* (0001) face of ruthenium with 25% of its hcp hollows filled by oxygen in a 2×2 superstructure, surface Ru atom (bonded to O and 9 Ru, and to O of the adsorbate; 1.1 Å below the adsorbate-free surface's top heavy atom; one of 6 alike) beside intact adsorbed RuO4, θ = 0.99 nm⁻²: RPBE ΔSCF on r2SCAN+rVV10 geometries (remark: its lab check passed, but had no case like this; partly dissociated, with a bond stretched by over 18%; at best metastable, as a reacted form is lower) binding energy of the Ru 3d5/2 photoemission line (zero at the Fermi level, calibrated using one measured line) 280.23 eV, Ru 3d5/2 binding energy shift relative to the substrate peak 0.24 eV